Ti2MoSi2 (C2/m) / PET-MAD-S 1.6 (machine-learned potential) (remark: doubtful: it relaxed to a cell whose proportions differ from the given one's by over 8%) / energy of formation: -0.4 eV per atom